amorphous InGaZnO4 (cooled at 270 K/ps), Zn atom (bonded to 4 O; 3.82 Å from the defect) at interstitial H (charge +1; as a hydroxyl; nearest metals Ga at 2.3 Å, Zn at 2.5 Å, Zn at 2.6 Å, Ga at 2.6 Å and Zn at 2.8 Å) by r²SCAN (remark: not checked against measurements; a learned potential made the glass; includes a lasting rearrangement of the glass; without the cell's charged background, about 0.2 eV higher per unit of positive charge; with the core hole its sign may differ) -> Zn 1s BE shift (initial state only) vs. mean Zn BE of the defect-free film 0.12 eV, Zn 1s binding energy shift without final-state effects, relative to the same atom in the absence of the defect 0.14 eV